Computed values

AgGaGeSe4 [I-4], temp. 600 K by r2SCAN+rVV10 => median free path (heat carriers) 24 nm, median speed (heat carriers) 1.6 km/s, median lifetime (heat carriers) 12 ps
PbP7 [P21/c], holes by HSE06+SOC => Seebeck coefficient at 300 K (doping 1e+18 per cm³) 454 μV/K, Seebeck coefficient at 300 K (doping 1e+19 per cm³) 264 μV/K, Seebeck coefficient at 300 K (doping 1e+20 per cm³) 109 μV/K, Seebeck coefficient at 300 K (doping 1e+21 per cm³) 16 μV/K
RuIr3O8 [Immm] by r²SCAN => rms displacement at 298 K (Ru, a) 0.042 Å, rms displacement at 298 K (Ru, b) 0.046 Å, rms displacement at 298 K (Ru, c) 0.048 Å, rms displacement at 298 K (Ir, a) 0.039 Å, rms displacement at 298 K (Ir, b) 0.045 Å, rms displacement at 298 K (Ir, c) 0.044 Å
Sr2SnS3 [Immm], holes by r2SCAN+SOC => Seebeck coefficient at 600 K (doping 1e+18 per cm³) 686 μV/K, Seebeck coefficient at 600 K (doping 1e+19 per cm³) 488 μV/K, Seebeck coefficient at 600 K (doping 1e+20 per cm³) 290 μV/K, Seebeck coefficient at 600 K (doping 1e+21 per cm³) 90 μV/K